DFT results

With r²SCAN, we obtain for monoclinic CsRbMg3SiAs4 (space group P2) a hole mass (harmonic mean over directions) of 0.938 m_e, a highest zone-centre vibration of the computed cell of 378.7 cm⁻¹ and an energy of mixing from Rb2Mg3SiAs4 and Cs2Mg3SiAs4 in the C222 structure of 1.242 meV/atom.
With PBEsol+SOC, we obtain for RbCsSc2Te4 (space group P-6m2) a hole mass (harmonic mean over directions) of 0.274 m_e.
Calculations on monoclinic Ba2Y2O5 (space group C2/m) with BEEF-vdW yield a hole mass (harmonic mean over directions) of 1.471 m_e, a shear modulus (Hill average) of 39.01 GPa, a Young's modulus (Hill average) of 102.9 GPa, a Poisson's ratio (Hill average) of 0.319 and a longitudinal speed of sound in a polycrystal of 5.168 km/s.
With GGA-PBEsol, we obtain for tetragonal In6AlP7 (space group I-4m2) a hole mass (harmonic mean over directions) of 0.161 m_e, a shear modulus (Hill average) of 33.77 GPa, a Young's modulus (Hill average) of 87.19 GPa, an elastic constant C11 of 122.4 GPa and an elastic constant C12 of 32.21 GPa.